Formula; Case; Method; Remark; Result
gas-phase unimolecular decomposition of the PH2I cation to PHI + H⁺; -; ωB97M-V//ωB97X-D3(BJ); not checked against measurements; dissociation energy at 0 K 7.47 eV
peroxide defect formed by hole self-trapping (charge state +2) in amorphous In-Ga-Zn-O (In:Ga:Zn = 3:2:1); on atoms within a few Å of an O site at the top of the valence band, originally bonded to Zn at 1.90 Å, Ga at 1.90 Å, Zn at 1.97 Å, In at 2.18 Å; HSE06 (relaxed in HSE06); "a learned potential made the glass; not checked against measurements, and a related check on crystals missed; one site in one model; includes a lasting rearrangement of the glass"; effective correlation energy U -0.29 eV
clean RuAl(110) surface; "C atom (bonded to 3 H and Si; one of 3 alike) of intact adsorbed SiMe3Cl, coverage = 1.00/nm2"; PBEsol ΔSCF on r2SCAN+rVV10 geometries; "its lab check passed, but had no case like this; at best metastable, as a reacted form is lower; the hole is probably overscreened in this small cell; a charge-transfer final state, so the main line may lie higher"; core-level C 1s binding energy (from the Fermi level, calibrated to one measured line) 285.32 eV
alpha-quartz silica; substitutional B impurity at the Si site, total magnetic moment 2 μB for q = +1 and 1 μB for q = 0, metastable configuration at q = 0; HISS; "the same atoms are lower as another defect; such values missed their lab check"; "vertical emission energy if radiative (electron capture at charge +1) 6.27 eV; vertical photoionization energy (hole release from charge +1) 2.70 eV"
the aqueous conversion of [Pb(NH2OH)(OH)(H2O)4]⁺ (distorted pentagonal pyramidal, singlet, ligand bound by 1 amine N, protonated at O on N) to [Pb(NH2OH)(OH)(H2O)2]⁺ (seesaw, singlet, ligand bound by 1 amine N, protonated at O on N); "balanced by liquid water; ligand, in any protonation state: hydroxylamine"; ωB97M-V/SMD//B3LYP-D4 with no outer waters; not checked against measurements; standard Gibbs energy change at 25 °C -24.3 kJ/mol
vacuum-separated ZrO2 (001) slab containing 6 cation planes and constructed from the non-centrosymmetric orthorhombic structure (space group Pca2_1); polar axis [001], 1 HF added to each side of the 27 Å² surface cell, positive and negative refer to the as-cut polarization; HSE06 on r2SCAN+rVV10 geometries; "not checked against measurements; the film left that phase as it relaxed, and what it became depends on the search; sensitive to the arrangement of H; the k-mesh can miss a band edge"; "ionisation energy (polarization's positive face) 8.28 eV; ionisation energy (polarization's negative face) 8.50 eV; electron affinity (polarization's positive face) 2.83 eV; electron affinity (polarization's negative face) 3.05 eV; calculated band gap (counting any surface states) 5.45 eV"
reaction Ir(C2H4)2Cp(g) + 4 AlH(CH3)2(g) → IrAl(s) + AlCp(g) + 2 Al(CH3)3(g) + 2 C2H4(g) + H2(g) + 2 CH4(g); -; ωB97M(2) with measured sublimation enthalpies and rev-vdW-DF2's formation energy of the solid; the same calculation in ωB97M-V missed its lab check; reaction enthalpy at 298 K -3.18 eV
amorphous InGaZnO_x (In/Ga/Zn molar ratio 5/1/6); "13 non-hydroxyl O atoms (those within 4 Å of the defect) at interstitial H (charge +1; as a hydroxyl; nearest metals Zn at 2.2 Å, Zn at 2.5 Å, In at 2.6 Å, In at 2.7 Å and Ga at 2.9 Å)"; r2SCAN meta-GGA; "not checked against measurements; a learned potential made the glass; without the cell's charged background, about 0.2 eV higher per unit of positive charge"; mean initial-state O 1s binding-energy shift (relative to the same atoms without the defect) 0.14 eV
amorphous ternary oxide containing indium and zinc in a mole ratio of 1 to 2; quenched, defect-free, sample ID 1; HSE06 ΔSCF on r2SCAN geometries; "such values missed their lab check; a learned potential made the glass"; "change in the mean binding-energy difference O 1s less In 3d (relative to crystalline In2O3) -0.11 eV; change in the mean binding-energy difference O 1s less Zn 2p (relative to crystalline ZnO) -0.60 eV"
β-phase Si3N4(0001) with 6.0 OH and 6.0 NH per square nanometre and HCl adsorbed on it; molecularly adsorbed at 0.67 per nm²; RPA@PBEsol//r2SCAN+rVV10; "not checked against measurements; the surface is metastable, as it has a lower form"; adsorption energy (negative if bound) -0.19 eV
thermal ALD of CoSi2 on Si-terminated CoSi2(111) from Co(tmeda)Cl2, then SiH4, then H2; doses: 10 Pa for 2 s then 100 Pa for 10 s then 100 Pa for 10 s, with 5 s purges, tmeda: tetramethylethylenediamine; a mean-field microkinetic model on r2SCAN+rVV10//rev-vdW-DF2 (worse than guessing on published processes); "this model missed its lab check; growth from the precursor alone may be false; the precursor already loosens a ligand as it lands; the model has no sink for the precursor's carbon, so any that stays limits growth; some by-products' volatility is assumed; saturation is unsure, as dense layers rebuild the surface; self-limited growth; the amount may depend on the film's assumed reach"; "net Co growth per cycle (400 °C) 11 atoms/nm²; net Si growth per cycle (400 °C) 22 atoms/nm²"
gas-phase reaction GaH3 → GaH2 + H; -; a collision-limit estimate on ωB97M(2)//PBE0-D3(BJ); not checked against measurements; "log10 of an upper bound on the high-pressure rate constant in s⁻¹ (200 °C) -20.5; log10 of an upper bound on the high-pressure rate constant in s⁻¹ (300 °C) -13.9; log10 of an upper bound on the high-pressure rate constant in s⁻¹ (400 °C) -9.3"